Compound, Case, Theory, Remark, "Infrared intensity I_⊥ (per cell, field perpendicular to the surface plane) [km/mol]"
clean Si(111)-2×2 with adatoms, "band of the Si-H stretch of SiH3 bonded to Si (one mode per cell) at the reacting site after the step Si2H6(g) → Si2H5* + H* (at an adatom and the nearest rest atom (bare Si and bare Si)), 1.5 nm² cell", r²SCAN+rVV10, "not checked against measurements; this method's intensities are noisy on Si and Ge, and weak ones by twofold or more; the product may have lower forms", 21
"hydroxylated α-cristobalite SiO₂(101) (single silanols, 4.9 OH/nm²)", "band of the antisymmetric C-H stretch of CH3 bonded to N (the higher in wavenumber of 2 such; 3 modes per cell) at the reacting site before the step O-Hf(C5H5)(NMe2)2* → O-HfH(C5H5)(NMe2)* + MeN=CH2 (earlier: HfCp(NMe2)3 binds at O-H and loses NMe2 as HNMe2), 1.6 nm² cell", rev-vdW-DF2, not checked against measurements, 4.8